According to r²SCAN, the (110) facet of TaSe4 (space group P4/mcc, tetragonal) (16.7 Å thick film) has an E_surf of 0.08 J m⁻².
According to r²SCAN, the (001) facet of WScN3 (space group P21/m, monoclinic) (7.5 Å thick film) has an E_surf of 1.10 J m⁻².